First-principles data

crystal & symmetry & case & method & remark & electronic DOS in a window of about ±0.2 eV centered on the Fermi energy [states/eV per atom] \\
\hline
bcc In (110) & - & d$_{slab}$ = 15.7 Å & PBE & doubtful & 0.565 \\
monoclinic MoAs$_2$ (100) & C2/m & d$_{slab}$ = 15.8 Å & PBE & - & 0.513 \\
BP & - & (110) film, about 11 Å thick, with Sb for the outermost P & PBE & - & 0.163 \\
NiAs-type NiTe & - & - & PBEsol & - & 0.619 \\